compound  space group  system  functional  result
PtNiGeSi  No. 31  under uniaxial strain of +3% in the [010] direction, other dimensions fixed  GGA-PBEsol  average nearest-neighbor distance 2.415 Å; min. Ni–1NN distance 2.375 Å; maximum first-shell bond length around nickel 3.124 Å
Ti2CrN3  P-3m1  +4.5% uniaxial strain along [0001], other dimensions held  GGA-PBE  average nearest-neighbor distance 2.126 Å; min. Ti–1NN distance 2.142 Å; maximum first-shell bond length around titanium 2.157 Å
Ni3Sn2Bi2  No. 8  (010) plane strained biaxially by -3%, remaining dimensions unchanged  GGA-PBEsol  average nearest-neighbor distance 2.573 Å; min. Bi–1NN distance 2.566 Å; maximum first-shell bond length around bismuth 2.735 Å
Zn2NBr  No. 156  at the lattice parameters of Zn2NI  PBE+D3(BJ)  average nearest-neighbor distance 2.118 Å; avg. NN distance at the Br site (3 neighbors) 2.586 Å
SnGe3Se2Te2  Pm  -3% biaxial strain in the (001) plane, other dimensions held  rev-vdW-DF2  average nearest-neighbor distance 2.688 Å; min. Se–1NN distance 2.562 Å; maximum first-shell bond length around selenium 3.008 Å
W3MoS3Se5  Cm  +1.6% biaxial strain in the (100) plane, other dimensions held  PBE+D3(BJ)  average nearest-neighbor distance 2.471 Å; min. S–1NN distance 2.418 Å; maximum first-shell bond length around sulfur 2.430 Å
Ge2VAsS5  No. 156  at the lattice parameters of Ge2VSbS5  rVV10  average nearest-neighbor distance 2.595 Å; avg. NN distance at the As site (6 neighbors) 2.699 Å
In3Al2GaSe6  -  two-dimensional crystal, uniaxial Δa/a0 = +0.75%, with a the shortest lattice vector  GGA-PBE  average nearest-neighbor distance 2.574 Å; thickness between the outermost atoms 5.134 Å; min. Se–1NN distance 2.498 Å; maximum first-shell bond length around selenium 2.661 Å; in-plane transverse strain -0.187 %